{"formula": "CdSiH₆", "sg": "R-3, #148", "case": "Al at the Si position (Al_Si), 1/4 substitution", "xc": "DFT-PBE", "remark": "doubtful", "N(E) within ~0.4 eV of EF [states/eV per atom]": 0.114}
{"formula": "intermetallic Li₂CdPd", "sg": "Fm-3m, #225", "xc": "DFT-r2SCAN", "N(E) within ~0.4 eV of EF [states/eV per atom]": 0.307}
{"formula": "hafnium tungsten oxide (HfWO₅)", "sg": "Pm, #6", "case": "N at the O position (N_O) (site 2 of 5), 20% N-doped", "xc": "SCAN", "remark": "doubtful", "N(E) within ~0.4 eV of EF [states/eV per atom]": 0.554}
{"formula": "zirconium aluminum carbide (Zr₅Al₂C₃)", "sg": "C2/m, #12", "case": "B at the C position (B_C) (site 1 of 2), 1/9 substitution", "xc": "RPBE", "N(E) within ~0.4 eV of EF [states/eV per atom]": 0.371}
{"formula": "WMo3C4", "sg": "P-6m2", "case": "P substituting for C (next to 6 Mo), 1 in 12", "xc": "DFT-PBEsol", "N(E) within ~0.4 eV of EF [states/eV per atom]": 0.202}
{"formula": "hafnium zirconium titanium nitride (Hf₂ZrTi₂N₅)", "sg": "C2/m, #12", "xc": "DFT-PBE", "N(E) within ~0.4 eV of EF [states/eV per atom]": 0.384}
{"formula": "intermetallic MoRu₃", "sg": "P6₃/mmc, #194", "case": "neutral missing Mo atom (V_Mo), simulation box of 24 atoms", "xc": "r2SCAN+D3(BJ)-ATM", "N(E) within ~0.4 eV of EF [states/eV per atom]": 0.973}
{"formula": "ReMoS₂Te₂", "sg": "Imm2, #44", "case": "In at the Re position (In_Re), 1/4 substitution", "xc": "revTPSS", "N(E) within ~0.4 eV of EF [states/eV per atom]": 0.391}